DFT results

crystal, space group, system, functional, remark, result
RhAl, Pm-3m, "vacancy-assisted K migration, Al-substitutional, in a pair with V_Al, rich limits at Δμ_i = 0 or zero vacancy formation energy, whichever is reached first, without other compounds", r2SCAN, this method missed its lab check; an upper bound; diffusion in real samples may be far faster, activation energy of diffusion with equilibrium vacancies (Rh-rich) 2.03 eV; activation energy of diffusion with equilibrium vacancies (Al-rich) 3.81 eV
TiSi, Pnma, "vacancy-assisted Ca migration, substituting for Si, with an Si vacancy partner, cell setting b < c < a, rich conditions bounded by the elemental phases or by spontaneous vacancy formation, other compounds neglected", r2SCAN, this method missed its lab check; diffusion in real samples may be far faster, activation energy of diffusion with equilibrium vacancies (Ti-rich) 2.32 eV; activation energy of diffusion with equilibrium vacancies (Si-rich) 3.93 eV
ScAl, Pm-3m, "Ta migration by the vacancy mechanism, on Al's site, paired with a vacancy of Al, rich limits set by the pure elements or spontaneous vacancies, ignoring other compounds", optB86b-vdW on r2SCAN geometries, "the same calculation in r2SCAN missed its lab check; the whole cell distorts, so it may depend on the cell's size; an upper bound; diffusion in real samples may be far faster", activation energy of diffusion with equilibrium vacancies (Sc-rich) 3.31 eV; activation energy of diffusion with equilibrium vacancies (Al-rich) 4.26 eV